Q: What does r²SCAN give for HgCd2S2Te in No. 44?
A: The electron effective mass is 0.08 m_e.

Q: What does r²SCAN+D3(BJ) give for SeO2Cl2 in No. 43 (at 8 GPa)?
A: The electron effective mass is 0.59 m_e.

Q: What does r²SCAN+D3(BJ) give for gallium(II) sulfide in No. 166 (+1% biaxial strain in the (10-10) plane)?
A: The electron effective mass is 0.52 m_e.

Q: What does r²SCAN give for delafossite CuScO2 in No. 166?
A: The electron effective mass is 0.70 m_e.

Q: What does PBEsol give for PbZrSr2O6 in No. 51?
A: The electron effective mass is 0.40 m_e.

Task: estimate the r²SCAN result for Ca3PbS4 in No. 65.
Answer: electron effective mass 0.49 m_e

Q: What does PBEsol+U+SOC give for RuLaNaH6 in No. 216?
A: The electron effective mass is 0.69 m_e.

Q: What does r²SCAN give for CaBa3Te2Se2 in No. 44?
A: The electron effective mass is 0.41 m_e.

Task: estimate the PBEsol result for HgBa2P2 in No. 36.
Answer: electron effective mass 0.16 m_e

Q: What does PBEsol give for C13H11Br2N2Sb in No. 8 (+1.6% biaxial strain in the (001) plane) (remark: doubtful)?
A: The electron effective mass is 3.41 m_e.

Task: estimate the HISS+SOC result for C12H8AuN5O3 in No. 5.
Answer: electron effective mass 4.49 m_e

Task: estimate the rVV10 result for C2H6S2 in P212121.
Answer: electron effective mass 1.60 m_e